DFT results

formula	symmetry	system	functional	computed band gap [eV]	experiment
CaRh2	Fd-3m	-	WC	0.0	band gap 0 eV (C15, a metal, no gap)
rhombohedral Be$_{2}$CdZn$_{2}$S$_{5}$	No. 160	-	DFT-r2SCAN	2.6	-
tetragonal AgZn$_{2}$AlS$_{4}$	No. 121	-	LMBJ	3.2	-
Pb5S2Se3	I4/mmm	+3% biaxial strain in the (001) plane, other dimensions held	DSH+SOC	0.4	-
rhombohedral WMoO$_{6}$	No. 160	P = 4 GPa	DFT-HSE06	3.3	-
orthorhombic CuAsTe	No. 31	-	HISS	0.0	-
orthorhombic Ta$_{2}$HfAl$_{9}$	No. 69	-	DFT-HSE06	0.0	-
cubic LiZrPtIn	No. 216	-	MS2	1.1	-